{"formula": "Mo₂IrCo(110) surface", "sg": "P4/mmm, no. 123", "case": "slab thickness = 7.6 Å", "xc": "r2SCAN", "average nearest-neighbor distance ⟨d_NN⟩ [angstrom]": 2.519, "vertical distance between the film's topmost and bottommost nuclei [angstrom]": 5.692, "shortest interatomic distance [angstrom]": 2.417}
{"formula": "Ir", "case": "(0001) film, about 13 Å thick, with Pd for the outermost Ir", "xc": "WC", "electronic density of states near the Fermi level (within about 0.2 eV) [states/eV per atom]": 1.334}